DFT results

Task: estimate the DFT-LDA result for Al1 In1 P2 [P-4m2] (at 2 GPa).
Answer: min. optical phonon freq. at Γ (imag. as negative) 57.71 cm⁻¹

Q: What does HISS+SOC give for Cl6 Ge1 K2 [I4/m]?
A: The computed minimum direct energy gap is 3.929 eV.

Task: estimate the DFT (PBEsol) result for At3 Ba4 Cl1 H4 [I4mm] (remark: without LO-TO splitting).
Answer: maximum zone-center phonon frequency (no LO-TO splitting) 911 cm⁻¹

Q: What does r2SCAN meta-GGA give for Ca1 La3 Mg2 [P4/mmm]?
A: The ΔEf is -0.07 eV per atom.

Task: estimate the DFT (PBEsol) result for Al3 As8 B2 Ga3 [R3m].
Answer: min. optical phonon freq. at Γ (imag. as negative) 32.92 cm⁻¹, directionally averaged lattice thermal conductivity κL at 300 K 16.92 W/m-K, κL (⊥ c, 300 K) 20.07 W/m-K, κph ∥ c at 300 K 10.60 W/m-K and average κL at 300 K (isotopically pure) 17.15 W/m-K

Task: estimate the DFT (PBEsol) result for Ba1 Ca1 Sn2 Zn2 [P-3m1] (remark: doubtful: it relaxed to a cell whose proportions differ from the given one's by over 8%).
Answer: atomic volume 26.3 Å3/atom

Q: What does DFT-LDA give for Al1 N1 Y3 [Pm-3m]?
A: The K0 is 101 GPa.

Q: What does TM give for Ag1 Ga2 Pt2 [P-3m1]?
A: The atomic volume is 16.9 Å3/atom.